DFT results

Within r²SCAN molecular dynamics, one impact of a neutral 4 eV Xe atom on clean Pt(111) surface (impact at 45° to the surface normal on a slab at 0 K, incoming line at perpendicular distances of 1.37 and 0.74 Å from two uppermost Pt atoms) (remark: one trajectory, not a mean) is found to have a greatest depth of the Xe (below the host's highest atom, negative above it) of -2.11 Å, a closest approach of the projectile to any Pt atom of 2.27 Å and a greatest recoil energy of any of the slab's Pt atoms of 0.76 eV.